## bare, unpassivated (-111) surface of the monoclinic polymorph of HfO2, intact adsorbed AlMe2Cl, coverage 0.76 per nm²
r2SCAN on r2SCAN+rVV10 geometries results
ΔE_vac (adsorbate-covered minus adsorbate-free surface): 0.12 eV

## alpha-quartz SiO2(0001) bearing 9.7 geminal silanol groups per square nanometer, intact adsorbed HfCl4, coverage 0.70 per nm²
r2SCAN on r2SCAN+rVV10 geometries results
ΔE_vac (adsorbate-covered minus adsorbate-free surface): 0.77 eV

## Si(100)-(2×1) with two H atoms per dimer, one at each end, adsorbed product of the step Si-H* + HfCp(NMe2)3 → Si-Hf(C5H5)(NMe2)2* + HNMe2, coverage 0.85 per nm²
r2SCAN on r2SCAN+rVV10 geometries results
remark: the product may have lower forms
ΔE_vac (adsorbate-covered minus adsorbate-free surface): -0.93 eV

## clean (0001) face of Al2O3 in the alpha phase, intact adsorbed ZrCl4, coverage 0.73 per nm²
r2SCAN on r2SCAN+rVV10 geometries results
ΔE_vac (adsorbate-covered minus adsorbate-free surface): 0.50 eV